Lu₂Te₃ in C2/m, monoclinic by r2SCAN+D4 => net magnetization 0.0 μ_B/atom
Tb₈CrTe₁₃Cl in Cmc2₁, orthorhombic by DFT (r2SCAN) (remark: 4f moments left out; the magnetic order is undecided) => net magnetization 0.1 μ_B/atom
Zn₁₂Sn₁₂As₆P₁₇N in P1, triclinic by r2SCANh => net magnetization 0.0 μ_B/atom
CsBO₂ in P4₁2₁2, tetragonal by r2SCAN+rVV10 => net magnetization 0.0 μ_B/atom
BiInF₆ in R-3, rhombohedral by HSE06+D3 => net magnetization 0.0 μ_B/atom
Na₂Si₂O₅ in Pbcn, orthorhombic by DFT (r2SCAN) => net magnetization 0.0 μ_B/atom
GaBO3 in P6322 by hybrid DFT (HSE06) => net magnetization 0.0 μ_B/atom
Cu₃Sn₄I in R-3m, rhombohedral by r2SCAN+rVV10 => net magnetization 0.0 μ_B/atom
Ag₂SiTe₃ in Cmc2₁, orthorhombic by hybrid DFT (HSE06) => net magnetization 0.0 μ_B/atom
Ta₄Au₄C₃ in R-3m, rhombohedral by DFT (r2SCAN) => net magnetization 0.0 μ_B/atom
LiRhAl₂ in Cmme, orthorhombic by DFT (r2SCAN) => net magnetization 0.0 μ_B/atom
K₄W₃Mo₃O₂₀ in P2₁/m, monoclinic by r2SCAN+U+rVV10 => net magnetization 0.0 μ_B/atom